Simulation summary

Within LAK on r2SCAN geometries, GaN:Si (P63mc, [Si] = 2.7×10²¹ cm⁻³, 6.25% of N sites) (without spin-orbit coupling, periodic arrangement of neutral dopant atoms, undoped bulk r2SCAN cell dimensions) (remark: not checked against measurements; the valence band edge is ill-defined) is found to have a computed mean energy of the majority-spin Si p level in the gap (above the valence band edge) of 1.25 eV, a computed bottom of the majority-spin Si p level in the gap (above the valence band edge) of 0.94 eV, a computed top of the majority-spin Si p level in the gap (above the valence band edge) of 1.74 eV, a filling of the majority-spin Si p level in the gap of 80 % and a share on Si of the majority-spin Si p level in the gap of 26 %.